formula, system, method, remark, isotropic ¹³⁹La hyperfine coupling a [MHz], axial ¹³⁹La hyperfine coupling b (A∥ = a + 2b) [MHz]
hexagonal lanthanum oxide, "substitutional chromium on the lanthanum site, charge +1, spin 1, about C3v symmetry, nucleus: La with 7 O at 2.36 to 2.67 Å, 3.98 Å from the atom with the most spin, mean of 6 alike", DD-PBE0 on HSE06 geometries, hardly checked against measurements for such a metal; the isotropic part lacks core polarization, -0.87, -0.33